crystal & symmetry & system & method & remark & result \\
\hline
Ba3Si2P4 & C2/c & - & HSE06 with spin–orbit coupling & - & undoped thermopower S at 600 K with relaxation time inversely proportional to the DOS -985 μV/K; undoped thermopower S at 900 K with relaxation time inversely proportional to the DOS -668 μV/K \\
ZrTiN2 & P4/mmm & at 300 K & r2SCAN & metallic, and in good metals electrons carry most of the heat; the lattice part leaves out scattering by electrons, so may be too high & electron thermal conductivity k$_e$ at 300 K (WF law) 29 W m⁻¹ K⁻¹; lattice thermal conductivity κ$_L$ in the a direction 22 W m⁻¹ K⁻¹; lattice thermal conductivity along [010] 22 W m⁻¹ K⁻¹; κ$_L$ along c 20 W m⁻¹ K⁻¹ \\
AsPdY & Pnma & - & HSE06 with spin–orbit coupling & - & intrinsic σ/τ at 300 K 2.5 ×10¹⁸ per Ω m s; intrinsic σ/τ at 600 K 6.7 ×10¹⁸ per Ω m s; intrinsic σ/τ at 900 K 11 ×10¹⁸ per Ω m s \\
Ag$_4$Ge$_2$HgS$_7$ & Cc & - & r2SCAN & - & static dielectric constant ε$_0$ 13.4 \\
PS$_4$Tl$_3$ & Pnma & T/K = 300 & r2SCAN+rVV10 & - & 50% quantile of the κ$_L$-weighted phonon frequency distribution 18 cm^-1; 90% quantile of the κ$_L$-weighted phonon frequency distribution 103 cm^-1 \\
AgO$_8$ScTe$_2$ & Cmmm & T/K = 600 & r2SCAN & - & median group velocity of heat-carrying phonons along the direction of lowest thermal conductivity 2.0 km/s; median lifetime of phonons carrying heat along the worst-conducting direction 2.0 ps \\
Ba3SrRhO6 & R-3c & - & r2SCAN & - & one-dimensional rms displacement of Ba atoms at 298 K 0.083 angstrom; one-dimensional rms displacement of Sr atoms at 298 K 0.079 angstrom; one-dimensional rms displacement of Rh atoms at 298 K 0.062 angstrom; one-dimensional rms displacement of O atoms at 298 K 0.089 angstrom \\
K5CuSb2 & R-3m & - & r2SCAN with spin–orbit coupling & The undoped crystal's own electrons and holes change the coefficient by 10 μV/K or more up to 10¹⁸ per cm³ at 900 K, and the second set's often at heavier doping and lower temperature too. Those values hang on the gap, and on giving electrons and holes the same relaxation time. r2SCAN usually makes a gap too narrow. HSE06 gives these bands a gap of 1.34 eV & intrinsic σ/τ at 900 K 0.0035 ×10¹⁸ per Ω m s \\